Computed values

monoclinic HfO2 [P21/c], W on Hf's site next to interstitial O, charge +1, spin 1/2, about C1 symmetry, nucleus: Hf with 8 O at 2.02 to 2.48 Å, 2.17 Å from the atom with the most spin
functional: DFT-HSE06
remark: this charge is never the stable one; the isotropic part lacks core polarization
¹⁷⁷Hf principal hyperfine coupling constant (smallest in magnitude): -19.6 MHz
intermediate-magnitude principal value of the ¹⁷⁷Hf hyperfine tensor: -20.6 MHz
¹⁷⁷Hf A-tensor eigenvalue of largest magnitude: -22.2 MHz